DFT results

1. InGaSSe (space group P3m1, #156), neutral In vacancy (V_In) (next to 1 Ga and 3 S), periodic cell with 32 atoms: PBE0 (remark: doubtful) total magnetization of the cell 0.500 Bohr magnetons, max. atomic spin moment ms 0.124 Bohr magnetons
2. Bi3SbS2Te4 (space group Cm, #8): r2SCAN+rVV10 theoretical energy band gap 0.53 eV
3. Sr2TiNbO6 (space group Fm-3m, #225): DFT-PBE (remark: doubtful: the cell and its end members may not have kept one structure) energy of mixing ΔE_mix (reference states: SrNbO3 and SrTiO3, both in space group Pm-3m) -24.03 meV per atom
4. ordered Ta0.5Nb0.5C (space group P-6m2, #187), substitutional W on the Nb site (W_Nb), 1-in-8 replacement: r2SCAN+SOC (remark: doubtful: it includes the strain energy of another functional's geometry) energy of substitution 1.42 eV
5. Zr3CN2 (space group P-1, #2), substitutional S on the N site (S_N) (site 1 of 3), 1-in-8 replacement: DFT (LDA) D(E) averaged from about 0.4 eV below to about 0.4 eV above EF 0.291 states/eV per atom
6. MoWS2Te2, 2D slab: DFT-PBE (remark: doubtful) electron affinity (EA) 4.69 eV
7. hafnon (HfSiO4): HSE06@PBE theoretical energy band gap 7.49 eV; vs lab value: HfSiO4 (amorphous): band gap 6.0 eV
8. ordered W0.5Mo0.5 (space group C2/m, #12), substitutional Ta on the W site (Ta_W) (next to 4 Mo and 4 W), 1-in-12 replacement: DFT-r2SCAN energy of substitution -0.54 eV
9. NaAuF4 (space group I4/mcm): mBJ theoretical largest energy gap near the Fermi level 4.024 eV, theoretical gap between the highest occupied and lowest unoccupied levels 3.478 eV
10. (0001) epsilon-Fe3Ge surface, 8.3 Å thick: PW91 (remark: doubtful: it includes the strain energy of another functional's geometry) E_surf 1.49 J/m^2
11. HfZrCN (space group R3m, #160): DFT-PBEsol enthalpy of formation -1.52 eV atom⁻¹
12. ordered AlP0.5As0.5 (space group R3m, #160): DFT-PBE hole conductivity effective mass (directional harmonic mean) 0.282 m_0
13. KNa3Te2O6 (space group P-3): DFT (LDA) conduction-band effective mass 1.51 m_0
14. NbW3S4Se4 (space group P3m1, #156), neutral Se vacancy (V_Se) (site 1 of 4), 36-atom cell, μi = μi(pure element): PBE+D3(BJ) formation energy 2.37 eV
15. GaAl3O6 (space group Pm): DFT-PBEsol mean atomic volume 9.5 Å³/atom
16. AgCuAl2 (space group P4mm), (110) surface, 8.0 Å film: DFT (LDA) E_surf 1.26 J/m^2
17. ScGe2SbS5 (space group P3m1, #156), 2D slab, number of layers: 1: DFT (LDA) (remark: doubtful: it includes the strain energy of another functional's geometry) enthalpy of formation -0.78 eV atom⁻¹
18. rutile GeO2, substitutional Cl on the O site (Cl_O), 1-in-16 replacement: SevenNet-0 (machine-learned potential) (remark: doubtful: it relaxed to a cell whose proportions differ from the given one's by over 8%) energy of substitution 3.96 eV
19. (100) TiVGe2Si2 surface (space group C2, #5), 4.2 Å thick: DFT (LDA) workfunction 4.64 eV
20. GaInAsSb (space group Pmm2, #25), neutral Ga vacancy (V_Ga), 32-atom cell, μi = μi(pure element): DFT-PBEsol formation energy 2.24 eV
21. ordered TiGe0.5Si1.5 (space group C2, #5): DFT-PBEsol shortest interatomic distance 2.536 Å
22. GeSi2C2Sn (space group Cm, #8), neutral Sn-on-Ge antisite (Sn_Ge), periodic cell with 36 atoms: DFT (LDA) D(E) averaged from about 0.4 eV below to about 0.4 eV above EF 0.108 states/eV per atom
23. SnGe3Si2N8 (space group Pm, #6), neutral Ge vacancy (V_Ge) (site 3 of 3), 28-atom cell, μi = μi(pure element): AM05 (remark: doubtful: it includes the strain energy of another functional's geometry) formation energy 8.90 eV
24. TiNbC (space group P3m1, #156): SevenNet-l3i5 (machine-learned potential) (remark: doubtful: the cell is unstable against strain in DFT) C44 50.62 GPa